We ran r2SCAN+D4 on V4Se5S4I4 [P4/nmm] and found that its maximum local magnetic moment is 1.38 Bohr magnetons, its Js is 0.00 T and its E(lowest non-FM order) − E(FM) is -70 meV per magnetic atom.